Computed values

DFT (LDA) run on hcp Rh (P63/mmc), (0001) surface, 8.8 Å film finished: work function φ = 5.6 eV [experiment: Rh (Fm-3m): work function = 5.03 eV (photoelectric)]
PET-OMAD-S (machine-learned potential) run on ordered Mg0.25Cd0.5Zn0.25O (Pm, No. 6), neutral Zn-on-Cd antisite defect (ZnCd) (site 1 of 2), 32-atom supercell, elemental reference states finished: E_form = -0.9 eV
DFT (LDA) run on Nb2CuKO6 (R32, No. 155), neutral vacancy on the O sublattice (VO) (3-fold site), 40-atom supercell, elemental reference states (remark: doubtful: it includes the strain energy of another functional's geometry) finished: E_form = 5.2 eV
DFT-r2SCAN run on Ge5Si(0 1 0) surface (Imm2, No. 44), 18.2-Å-thick slab passivated with hydrogen finished: E_vac − E_CBM = 3.5 eV